First-principles data

| compound | system | functional | remark | result |
|---|---|---|---|---|
| rock salt GaN with Ca on 4.17% of the cation sites and Sn on 4.17% of the cation sites | stress-free, one quasi-random Ga44Ca2Sn2N48 cell | r2SCAN+rVV10 | the same calculation in HSE06 missed its lab check | computed VBM–CBM gap (counting any defect levels) 0.93 eV |
| P42/nmc tetragonal ZrO₂, Gd on 12.5% of cation sites, compensating O vacancies on 3.12% of O sites | +2% biaxial strain relative to the polar phase's (001) plane, lowest-energy orientation for this phase, one Zr₂₈Gd₄O₆₂ SQS cell | HSE06 on r2SCAN+rVV10 geometries | not checked against measurements; the tetragonal cell is distorted, and is tetragonal only on average; 4f levels left out | computed VBM–CBM gap (counting any defect levels) 5.40 eV |
| wurtzite GaN with Ca on 8.33% of the cation sites and Zr on 8.33% of the cation sites | (0001) film at 0% biaxial strain, one quasi-random Ga40Ca4Zr4N48 cell, lowest unconstrained path found for polarization reversal in 48 formula units | HSE06 on r2SCAN+rVV10 geometries | - | computed VBM–CBM gap (at the transition state) 2.86 eV |
| a bilayer of GaSe-type Ga2SSe (Se-Ga-Ga-S from the bottom) on PtSe2 in AbC AbbA stacking | sites lettered from the bottom, anions in capitals, strained to a common lattice | LDA | not checked against measurements | computed VBM–CBM gap 1.10 eV |
| h-BN-like ZnO with 2.08% Ge and 2.08% compensating vacancies on the cation sublattice, constrained to be planar | zero pressure, one Zn₄₆GeO₄₈ SQS | r2SCAN+rVV10 | the same calculation in HSE06 missed its lab check | computed VBM–CBM gap (counting any defect levels) 1.12 eV |
| Pca21-phase ZrO₂ with magnesium on 3.12% of its cation sites, 1.56% of its O sites vacant to compensate and a further 1.56% vacant without compensation | stress-free, single Zr₃₁MgO₆₂ special quasirandom structure, collective polarization reversal through the nonpolar tetragonal intermediate | HSE06 on r2SCAN+rVV10 geometries | - | computed VBM–CBM gap (at the transition state) 2.34 eV |
| vacancy-compensated Y-doped Pca2₁ HfO₂, Y on 12.5% of cation sites and vacancies on 3.12% of O sites | 0% biaxial strain relative to the polar phase's (001) plane, lowest-energy orientation for this phase, one Hf₂₈Y₄O₆₂ SQS cell | r2SCAN+rVV10 | not checked against measurements | computed VBM–CBM gap (counting any defect levels) 4.29 eV |
| NaCl-type GaN with 12.5% Mg and 12.5% Sn substitution on the cation sublattice | zero pressure, one Ga₃₆Mg₆Sn₆N₄₈ SQS | r2SCAN | the same calculation in HSE06 missed its lab check | computed VBM–CBM gap (counting any defect levels) 1.39 eV |
| cation–anion co-doped tetragonal HfO₂ (P42/nmc) with Y on 3.12% of cation sites and H on 1.56% of anion sites | zero pressure, one Hf₃₁YO₆₃H SQS | HSE06 on r2SCAN+rVV10 geometries | not checked against measurements | computed VBM–CBM gap (counting any defect levels) 6.14 eV |
| perovskite BaZrO3 with 1 Mg for Zr and 2 Ta for Zr in 8 formula units | lowest arrangement found, stress-free, space group P4/mmm | r2SCAN+rVV10 | not checked against measurements; its symmetry isn't settled | computed VBM–CBM gap 3.41 eV |
| Hf₀.₅Zr₀.₅O₂ in the tetragonal P42/nmc phase with 6.25% germanium and 6.25% titanium substitution on the cation sublattice | zero pressure, one Hf₁₄Zr₁₄Ge₂Ti₂O₆₄ SQS | r2SCAN | not checked against measurements | computed VBM–CBM gap (counting any defect levels) 3.38 eV |
| orthorhombic antipolar Hf₀.₅Zr₀.₅O₂ (space group No. 61, Pbca) containing lanthanum on 6.25% and tungsten on 3.12% of its cation sites | zero pressure, one Zr₁₅Hf₁₄La₂WO₆₄ SQS | LDA | not checked against measurements | computed VBM–CBM gap (counting any defect levels) 2.53 eV |
| CaO in the rock-salt structure with Be occupying 4 of the 16 Ca sites in the cell | one special quasirandom structure, stress-free, space group P1 | HSE06 on r2SCAN+rVV10 geometries | not checked against measurements | computed VBM–CBM gap 5.71 eV |
| orthorhombic Pbcn Hf₀.₅Zr₀.₅O₂ | +3% biaxial strain relative to the polar phase's (011) plane, lowest-energy orientation for this phase, one Hf₁₆Zr₁₆O₆₄ SQS cell | r2SCAN+rVV10 | not checked against measurements | computed VBM–CBM gap 4.86 eV |
| (Sr, Ti)-codoped w-AlN with Sr on 4.17% and Ti on 4.17% of cation sites | zero pressure, one Al₄₄Sr₂Ti₂N₄₈ SQS | HSE06 on r2SCAN+rVV10 geometries | this method missed its lab check | computed VBM–CBM gap (counting any defect levels) 3.90 eV |
| bilayer of α-In2Se3-type In2Te3 (fourfold side down) on α-In2Se3-type In2Te3 (fourfold side up) in AcBbA BaAcB stacking | stacking written from the bottom layer up, anion sites capitalized | HSE06 on r2SCAN+rVV10 geometries | not checked against measurements | computed VBM–CBM gap 1.06 eV |
| HfO₂ in the tetragonal P42/nmc phase with 9.38% yttrium and 9.38% phosphorus substitution on the cation sublattice | zero pressure, one Hf₂₆Y₃P₃O₆₄ SQS | HSE06 on r2SCAN+rVV10 geometries | not checked against measurements; the tetragonal cell is distorted, and is tetragonal only on average | computed VBM–CBM gap (counting any defect levels) 5.99 eV |
| polar orthorhombic (Pca21) Hf0.5Zr0.5O2 with Ti on 12.5% of the cation sites | (111) film at -2% biaxial strain, one quasi-random Hf14Zr14Ti4O64 cell, lowest unconstrained path found for polarization reversal in 32 formula units | HSE06 on r2SCAN+rVV10 geometries | - | computed VBM–CBM gap (at the transition state) 4.71 eV |
| vacancy-compensated In-doped Pca2₁ ZrO₂, In on 6.25% of cation sites and vacancies on 1.56% of O sites | film orientation (111), +2% biaxial strain, single quasi-random Zr₃₀In₂O₆₃ supercell, lowest unconstrained path located for switching 32 formula units | HSE06 on r2SCAN+rVV10 geometries | - | computed VBM–CBM gap (at the transition state) 5.02 eV |
| (Sr, Ge)-codoped w-AlN with Sr on 8.33% and Ge on 8.33% of cation sites | no applied stress, one quasirandom Al₄₀Sr₄Ge₄N₄₈ supercell, lowest-energy route found for polarity inversion of 48 f.u., path unconstrained | HSE06 on r2SCAN+rVV10 geometries | - | computed VBM–CBM gap (at the transition state) 3.30 eV |
| perovskite-phase CaTiO₃ with 1 lanthanum and 1 lithium co-substituted for calcium in every 8 formula units | unstressed, most stable arrangement identified, Pm space group | DD-PBE0 on r2SCAN+rVV10 geometries | not checked against measurements | computed VBM–CBM gap 4.02 eV |
| non-polar orthorhombic (Pbcn) HfO2 with Y on 12.5% of the cation sites and W on 6.25% of the cation sites | stress-free, one quasi-random Hf26Y4W2O64 cell | HSE06 on r2SCAN+rVV10 geometries | not checked against measurements | computed VBM–CBM gap (counting any defect levels) 4.25 eV |
| yttrium-doped ZrO₂, monoclinic P21/c polymorph, 12.5% cation-site substitution, 3.12% of O sites vacant as compensation | 0% biaxial strain relative to the polar phase's (001) plane, lowest-energy orientation for this phase, one Zr₂₈Y₄O₆₂ SQS cell | HSE06 on r2SCAN+rVV10 geometries | not checked against measurements | computed VBM–CBM gap (counting any defect levels) 5.08 eV |
| zinc blende Al₀.₆₇Sc₀.₃₃N co-doped with 2.08% Ca and 2.08% Ti on the cation sites | zero pressure, one Al₃₀Sc₁₆TiCaN₄₈ SQS | r2SCAN | the same calculation in HSE06 missed its lab check | computed VBM–CBM gap (counting any defect levels) 2.68 eV |
| zinc blende GaN co-doped with 8.33% Sr and 8.33% Ge on the cation sites | zero pressure, one Ga₄₀Sr₄Ge₄N₄₈ SQS | HSE06 on r2SCAN+rVV10 geometries | this method missed its lab check | computed VBM–CBM gap (counting any defect levels) 2.20 eV |
| antipolar orthorhombic (Pbca) ZrO2 with Zn on 6.25% of the cation sites and W on 6.25% of the cation sites | stress-free, one quasi-random Zr28Zn2W2O64 cell | HSE06 on r2SCAN+rVV10 geometries | not checked against measurements | computed VBM–CBM gap (counting any defect levels) 3.93 eV |
| an antiparallel bilayer of GaSe-type AlTe in AbbA BaaB stacking | sites lettered from the bottom, anions in capitals | HSE06 on r2SCAN+rVV10 geometries | not checked against measurements | computed VBM–CBM gap 1.99 eV |
| ZrO₂ in the tetragonal P42/nmc phase with 6.25% strontium and 12.5% niobium substitution on the cation sublattice | zero pressure, one Zr₂₆Nb₄Sr₂O₆₄ SQS | LDA | not checked against measurements; the tetragonal cell is distorted, and is tetragonal only on average | computed VBM–CBM gap (counting any defect levels) 2.86 eV |
| La,Sc-codoped t-ZrO₂ (P42/nmc) with 3.12% La and 3.12% Sc on the cation sublattice and 1.56% of O sites vacant for charge compensation | zero pressure, one Zr₃₀LaScO₆₃ SQS | PBEsol | not checked against measurements | computed VBM–CBM gap (counting any defect levels) 3.89 eV |
| monoclinic (P21/c) ZrO₂ with Sc on 3.12% of cation sites and H on 1.56% of anion sites | zero pressure, one Zr₃₁ScO₆₃H SQS | HSE06 | not checked against measurements | computed VBM–CBM gap (counting any defect levels) 5.34 eV |
| h-BN-like ZnO with 8.33% Mn substitution on the cation sublattice, layers constrained to be planar | zero pressure, one Zn₄₄Mn₄O₄₈ SQS | r2SCAN | the same calculation in HSE06 missed its lab check; a structure has almost no gap, so the k-mesh may be too coarse | computed VBM–CBM gap (counting any defect levels) 0.01 eV |
| (In, La)-codoped w-AlN with In on 16.7% and La on 16.7% of cation sites | stress-free, single Al₃₂In₈La₈N₄₈ special quasirandom structure, collective polarization reversal through the hexagonal-BN-like intermediate | HSE06 on r2SCAN+rVV10 geometries | - | computed VBM–CBM gap (at the transition state) 2.44 eV |